In2ZnGe [#63] by SevenNet-0 (machine-learned potential) (remark: doubtful: it relaxed to a cell whose proportions differ from the given one's by over 8%; without LO-TO splitting) → maximum zone-center phonon frequency (no LO-TO splitting) 212 1/cm
NaLaHfTiO6 [#216] by LAK → volume per atom 12.8 Å³ per atom
Cs4ZrGeCl12 [#166] by DFT-PBEsol → B_0 11 GPa
InGaAsSb [#25] by MS2 → volume per atom 28.3 Å³ per atom
GaNbC2 [#186] by DFT-PBEsol → lowest zone-center optical phonon frequency (negative if imaginary) 82.14 1/cm
Ba2SrTi3O9 [Amm2] by mBJ → conduction-band effective mass 0.91 m0
4H-GeC [P63mc] by DFT-PBEsol → ρ 5.920 g/cm3, mean nearest-neighbour distance 1.974 angstrom, unit-cell edge length a 3.222 angstrom, cell length c 10.56 angstrom, Ge-site bond length averaged over the 4 nearest neighbours 1.976 angstrom
FeCo2Ni4Au [#25] by DFT-PBEsol → E_form 0.04 eV/atom
La2O2In2Se3S, sheet by DFT-PBE → electronic DOS g(E_F) 0.275 states/eV per atom
Mg5ZnO6 [#65], -1% (001) biaxial strain by DFT-PBEsol → volume per atom 9.3 Å³ per atom
FeTi2S2Se2 [C2/m], at 10 GPa by r²SCAN+rVV10 → computed E_gap 0.00 eV
Zr4CdAlC2 [#187], +1.5% (0001) biaxial strain by PET-OMAD-S (machine-learned potential) → energy difference ΔE with respect to the unstrained lattice 5.631 meV per atom, average in-plane stress (tensile positive) 3.414 GPa
W3S5Se [#8], +1% (001) biaxial strain by HSE06@PBE → computed direct band gap 1.476 eV
AgBi2Sb2 [#164], at 2 GPa by DFT-r2SCAN → average DOS within approximately ±0.2 eV of the Fermi level 0.456 states/eV per atom
NbWS4 [#8], +1% (100) biaxial strain by r²SCAN+D3(BJ) → volume per atom 18.8 Å³ per atom
Ga4TeSe2S [#156] by PBE+D3(BJ) → elastic constant C13 11.16 GPa, elastic constant C33 38.70 GPa, elastic constant C44 9.41 GPa
Co2PtNi2 [#160], +2.4% biaxial strain parallel to (0001), zero out-of-plane strain by DFT-PBEsol → computed E_gap 0.00 eV
SrCaZr2O6 [#225] by DFT-PBEsol (remark: doubtful) → directionally averaged hole effective mass (harmonic mean) 1.242 m0
AlNO4 [#152] by LAK (remark: doubtful: it includes the strain energy of another functional's geometry) → E_form -1.13 eV/atom
BN, isolated sheet, isotropic in-plane strain of +1% by PET-OMat-S (machine-learned potential) (remark: without LO-TO splitting) → maximum zone-center phonon frequency (no LO-TO splitting) 1285 1/cm
TiV3Co4Si4 [#6], -0.8% uniaxial deformation along [100] by DFT-PBEsol → unit-cell edge length a 5.882 angstrom, unit cell dimension b 3.570 angstrom, cell length c 6.781 angstrom, ρ 6.400 g/cm3, mean nearest-neighbour distance 2.322 angstrom, shortest Si–neighbor distance in the first coordination shell 2.221 angstrom
GaPO4 [#82] by DFT-PBEsol (remark: doubtful) → directionally averaged hole effective mass (harmonic mean) 4.529 m0
PbSrTi2O6 [#99] by DFT-HSE06 → computed direct band gap 3.957 eV
tetragonal BaTiO3, -4.5% uniaxial deformation along [001] by DFT (LDA) → computed E_gap 1.68 eV; vs lab value: unstrained BaTiO3 (tetragonal, P4mm): band gap 3.2 eV (approximate)